- Hf2CrSi2 [P4/mbm]: DFT (r2SCAN) nearest neighbours (Si–Si) 2.41 Å, nearest neighbours (Cr–Si) 2.54 Å, nearest neighbours (Hf–Si) 2.65 Å
- NiYBaTe3 [C2/m]: r²SCAN+rVV10 nearest neighbours (Ni–Te) 2.59 Å, nearest neighbours (Y–Te) 2.99 Å, nearest neighbours (Ba–Te) 3.44 Å
- Y5Te8 [C2/m]: r²SCAN+rVV10 nearest neighbours (Y–Te) 2.99 Å
- Nb2Ti3 [I4/mmm]: DFT (r2SCAN) nearest neighbours (Ti–Nb) 2.81 Å